DFT results

HSE06 hybrid DFT predicts that B on Si's site in 4H-SiC in P63mc (4H polytype, charge 0, spin 1/2, on the hexagonal site of Si, about Cs symmetry, nucleus: Si with 4 C at 1.86 to 1.89 Å, 1.86 Å from the atom with the most spin) has a net spin on the atom (in its Voronoi cell) of 0.005 electrons, a net s spin on the atom (in its PAW sphere) of -0.003 electrons, a net p spin on the atom (in its PAW sphere) of -0.007 electrons and a net d spin on the atom (in its PAW sphere) of 0.009 electrons.
r2SCAN on HSE06 geometries gives the Zn-Ga pair (ZnSi–GaSi) in Si (charge 0, spin 1/2, about Cs symmetry, nucleus: Ga with 3 Si at 2.36 to 2.38 Å, part of the defect, 4.12 Å from the atom with the most spin) (remark: probably depends on the cell's size) a net spin on the atom (in its Voronoi cell) of 0.012 electrons.
HSE06 hybrid DFT gives a native O interstitial (O_i) in polar orthorhombic HfO2 in Pca21 (charge -1, spin 1/2, about C1 symmetry, nucleus: Hf with 8 O at 2.06 to 2.49 Å, 2.1 Å from the atom with the most spin) (remark: this charge is never the stable one; the electron may be partly the host's own) a net spin on the atom (in its Voronoi cell) of -0.013 electrons, a net s spin on the atom (in its PAW sphere) of -0.001 electrons, a net p spin on the atom (in its PAW sphere) of -0.001 electrons and a net d spin on the atom (in its PAW sphere) of -0.013 electrons.
PBEsol on HSE06 geometries gives substitutional Cu on the Si site (CuSi) in α-quartz SiO2 in P3221 (charge -2, spin 1/2, about C2 symmetry, nucleus: Si with 4 O at 1.59 to 1.62 Å, 5.94 Å from the atom with the most spin, mean of 2 alike) a net spin on the atom (in its Voronoi cell) of 0.000 electrons.